Calculated properties

Calculations on the complex formed by interstitial H and O-site F in α-SnO (P4/nmm, #129) (charge 0, atom: Sn with 1 H at 1.93 Å and 3 O at 2.23 to 2.26 Å, 1.9 Å from the defect) with r²SCAN ΔSCF (remark: such values missed their lab check, which had only other elements) yield a core-level Sn 3d binding-energy shift (relative to the perfect crystal) of -0.29 eV, an initial-state part of the Sn 3d shift (relative to the perfect crystal) of -0.05 eV and a final-state (screening) part of the Sn 3d shift (relative to the perfect crystal) of -0.24 eV.